Simulation summary

At the HSE06@PBE level, triclinic Mo3Se2S4 (space group P1) shows a calculated direct band gap of 1.535 eV.
According to HSE06+D3(BJ)-ATM, the (100) surface of tetragonal LaOCl (space group P4/nmm) (12.4 Å film) has a calculated direct band gap of 5.596 eV.